trigonal YCo2ZnGe2 (P-3m1, #164) by r²SCAN => free-carrier plasma frequency 2.96 eV, square root of the mean-square Fermi velocity 3.15 ×10⁵ m/s, ρλ 19.5 ×10⁻¹⁶ Ω m², minimum unscreened plasma frequency 2.04 eV, maximum plasma energy ħω_p 3.32 eV, ρ0λ along the best axis 16.1 ×10⁻¹⁶ Ω m²